DFT results

| crystal | symmetry | functional | calculated bandgap energy [eV] |
|---|---|---|---|
| tetragonal SrZn₂AlSi | I4mm | HSE06 | 0.00 |